First-principles data

With DFT-PBEsol, we obtain for Ca2Zn4AlGa3 (C222) a calculated E_gap of 0.00 eV.
Calculations on InGaTeS (Pm) (Pm order with 0% unlike pairs) with M06-2X yield a calculated E_gap of 3.42 eV.
With GW (G0W0 from PBE), we obtain for KH2PO3Te (Cm) a calculated E_gap of 5.38 eV.
Calculations on C4 Ta1 Ti2 V3 (P-3m1) (P = 8 GPa) with DFT-HSE06 yield a calculated E_gap of 0.00 eV.
With HSE12s, we obtain for Cd2 S2 Te1 Zn1 (P3m1) (-1.5% axial strain in the [1-100] direction) a calculated E_gap of 0.45 eV.
With r²SCAN+D3(BJ), we obtain for Hf2 S5 Se1 Ti1 (Cm) a calculated E_gap of 0.70 eV.
With HSE12s+SOC, we obtain for Ir4 Mg1 Sc1 (F-43m) ([111] axis strained by +1%, remaining dimensions unchanged) a calculated E_gap of 0.00 eV.
With DFT-HSE06, we obtain for Sc2Sb2Se3Te3 (Imm2) a calculated E_gap of 0.00 eV.
Calculations on Ra2SrAl2As4 (C2/m) (on the lattice of Ba2SrAl2As4) with sX-LDA yield a calculated E_gap of 0.32 eV.
Calculations on Fe1 Ni3 Pt4 (I4/mmm) with DFT-r2SCAN yield a calculated E_gap of 0.00 eV.
With DD-r²SCANH, we obtain for MgCdC2N4 (R-3m) (on the lattice of MgZnC2N4) a calculated E_gap of 5.32 eV.
With vdW-DF-cx, we obtain for Sc1 Se3 Si1 (R-3) (biaxially strained by +3% in the (0001) plane) a calculated E_gap of 1.33 eV.